DFT results

When gaseous GaMe3(NCMe)⁺ (doublet, cation of: (acetonitrile)trimethylgallium) is calculated with ωB97X-D3(BJ), the Hirshfeld atomic charge of Ga is 0.55 e, the lowest net Hirshfeld charge of an individual CH₃ ligand is -0.06 e, the max. Hirshfeld charge on one Me ligand is 0.22 e, the Hirshfeld charge on the acetonitrile ligand is 0.35 e, the Hirshfeld atomic spin population of gallium is 0.13 and the lowest spin population on any one methyl ligand from Hirshfeld analysis is 0.05.

When gaseous GaF2Cl⁻ (doublet, anion of: chlorodifluorogallium) is calculated with ωB97X-D3(BJ), the Hirshfeld atomic charge of Ga is 0.21 e, the Hirshfeld net atomic charge on each fluorine is -0.41 e, the Hirshfeld atomic charge of Cl is -0.40 e, the Hirshfeld atomic spin population of gallium is 0.75, the Hirshfeld spin density on each fluorine atom is 0.07 and the Hirshfeld atomic spin population of chlorine is 0.11.

When gaseous Ga(OSiH3) (name: (siloxo)gallium) is calculated with ωB97X-D3(BJ), the Hirshfeld atomic charge of Ga is 0.34 e and the Hirshfeld charge on the siloxo ligand is -0.34 e.

We ran ωB97X-D3(BJ) on gaseous GaH2(OSiMe3) (name: dihydrido(trimethylsiloxo)gallium) and found that its Hirshfeld atomic charge of Ga is 0.51 e, its partial charge (Hirshfeld) per terminal H on the central Ga is -0.12 e and its Hirshfeld charge on the trimethylsiloxo ligand is -0.27 e.